Computed values

[HSE06+BSE] NiPbH6 (R-3m), +2.4% biaxial strain in the (10-10) plane: refractive index at 589 nm including excitonic effects = 3.352
[DFT (r2SCAN)] Cu4Zn5 (I4/mmm), +2% biaxial strain in the (001) plane, other dimensions held: mean distance to the closest neighbouring atom = 2.581 Å, shortest center-to-vertex distance in the Zn coordination polyhedron = 2.577 Å, distance from zinc to the furthest atom in its first coordination sphere = 2.883 Å
[PET-OMat-S (machine-learned potential)] Co2PtPd (Pmmm): lowest zone-center optical phonon frequency (negative if imaginary) = 91.16 cm^-1
[DFT (r2SCAN)] Cu3Ag3In2 (R-3m), +1.5% biaxial strain in the (10-10) plane (remark: doubtful): elastic strain energy = 1.605 meV per atom
[hybrid DFT (HSE06)] Pb4Hf3O10 (I4/mmm), on the lattice of Ba4Hf3O10: calculated minimum direct band gap = 3.131 eV
[DFT (LDA)] C23H11F5Te2S2 (P-1) (remark: doubtful): direction-averaged hole mass m_h (harmonic mean) = 2.972 m_e
[HSE06+D3(BJ)] C6H2F4O2 (P21/c) (remark: without LO-TO splitting): highest phonon wavenumber at q = 0 (without LO–TO splitting) = 3500 cm^-1
[PBEsol+SOC] B2 MnPd (remark: not the ground state): density of states within about 0.2 eV of the Fermi energy = 0.580 states/eV per atom, largest atomic spin magnetic moment = 3.868 μB, maximum on-site orbital magnetic moment (absolute value) = 0.028 μB; vs experimental value: MnPd (P4/mmm): ordered moment 4.4 μB (for Mn, neutron diffraction)